Crystal & Space group & Method & Volume [Å³/atom] \\
\hline
Pt7Cu2AgAlO2 & R3m & r2SCAN+rVV10 & 13.3 \\